First-principles data

r²SCAN linear response, Monte Carlo gives NiMg<sub>3</sub>O<sub>4</sub> (space group No. 123) a Néel temperature from linear-response theory of 199 K. r²SCAN linear response, Monte Carlo predicts that orthorhombic perovskite samarium orthoferrite has a Néel temperature from linear-response theory of 626 K. Experimentally, SmFeO3 (Pnma) has a Néel temperature of 673 K.